DFT results

According to mBEEF, Cu2Cd2SiGe (P-6m2) has an E_f of 0.26 eV/atom.

According to DFT (PBEsol), SrAl2TeSe3 (Aem2) has an E_f of -1.13 eV/atom.

According to PET-OMAD-S (machine-learned potential), half-Heusler BiPtLu has an E_f of -0.96 eV/atom.

At the r²SCAN+D3(BJ) level, Zr2S3Se (Pm) shows an E_f of -1.61 eV/atom.

At the SevenNet-l3i5 (machine-learned potential) level, ScHfN (scandium hafnium nitride) (P-6m2) shows an E_f of -1.18 eV/atom.

According to AM05, Cd6ZnS7 (cadmium zinc sulfide) (R3m) (remark: doubtful: it includes the strain energy of another functional's geometry) has an E_f of -0.59 eV/atom.

According to DFT (PBEsol), CuBO2 (I-42d) has an E_f of -1.51 eV/atom.

According to PET-OMAD-S (machine-learned potential), ZnInAlS4 (zinc indium aluminum sulfide) (I-4) has an E_f of -0.84 eV/atom.

At the hybrid DFT (HSE06) level, Sn2Cs2Br5Cl (Pmc21) shows an E_f of -1.36 eV/atom.

At the PET-OMat-S (machine-learned potential) level, Cd3PbSe4 (cadmium lead selenide) (Pm-3m) shows an E_f of -0.47 eV/atom.

According to DFT (PBEsol), In2GaAlAs4 (indium gallium aluminum arsenide) (P-4m2) has an E_f of -0.26 eV/atom.

According to rVV10, TiNb3S5Se3 (P3m1) has an E_f of -1.08 eV/atom.

At the r²SCAN+rVV10 level, Co4RuWSi4 (cobalt ruthenium tungsten silicide) (Cmmm) shows an E_f of -0.05 eV/atom.

At the MACE-MPA-0 (machine-learned potential) level, InBiSb2Se2Te4 (Pm) (remark: doubtful: it includes the strain energy of another functional's geometry) shows an E_f of -0.26 eV/atom.

At the rMS-RPBEl level, the Zr-Cu-Au-Al compound Zr3Cu2AuAl3 (P-62m) shows an E_f of -0.55 eV/atom.

At the MS2 level, Mg4GeSe5 (I4/m) (remark: doubtful: it includes the strain energy of another functional's geometry) shows an E_f of -1.11 eV/atom.

According to N12, the Hf-Au-Sn compound Hf6AuSn (Pm-3) has an E_f of -0.28 eV/atom.

At the DFT-LDA level, KLiCdS2 (potassium lithium cadmium sulfide) (P3m1) (remark: doubtful: it includes the strain energy of another functional's geometry) shows an E_f of -1.13 eV/atom.

At the optPBE-vdW level, ScGe2SbSe5 (P3m1) shows an E_f of -0.63 eV/atom.

According to DFT (PBEsol), Pb2ZnSe3 (lead zinc selenide) (Cc) has an E_f of -0.43 eV/atom.

According to DFT (PBEsol), Ba4SSe3 (Pmmm) has an E_f of -2.09 eV/atom.

According to DFT-LDA, the Zn-Zr-Ti compound ZnZr2Ti (P4/mmm) (remark: doubtful: it relaxed to a cell whose proportions differ from the given one's by over 8%) has an E_f of -0.12 eV/atom.

At the hybrid DFT (HSE06) level, Hg3ZnS2Se2 (C2) shows an E_f of -0.43 eV/atom.

At the DFT-LDA level, ZrTiSi (zirconium titanium silicide) (I4/mmm) (remark: doubtful: it includes the strain energy of another functional's geometry) shows an E_f of -0.82 eV/atom.

At the PET-MAD-S 1.6 (machine-learned potential) level, Pb3SnSe4 (C2/m) shows an E_f of -0.62 eV/atom.

According to AM05, 3R-copper aluminum oxide (remark: doubtful: it includes the strain energy of another functional's geometry) has an E_f of -2.06 eV/atom.

According to DFT-LDA, Na2ZrCl6 (sodium hexachlorozirconate) (R-3) has an E_f of -2.01 eV/atom. In the lab, Na2ZrCl6 (P-3m1) shows a formation enthalpy of -1835 kJ/mol (298 K).

At the r²SCAN+rVV10+SOC level, the Ca-Ga-Al compound CaGa3Al (I4mm) shows an E_f of -0.38 eV/atom.

At the DFT (PBEsol) level, half-Heusler NiLuSb (F-43m) shows an E_f of -0.90 eV/atom.

At the DFT-LDA level, AgAl2B6 (P6/mmm) (remark: doubtful: it includes the strain energy of another functional's geometry) shows an E_f of 0.21 eV/atom.

At the DFT (PBEsol) level, ZnTiF6 (zinc hexafluorotitanate) (C2/m) shows an E_f of -3.01 eV/atom.

According to vdW-DF, AsTaO4 (Cmc21) has an E_f of -2.19 eV/atom.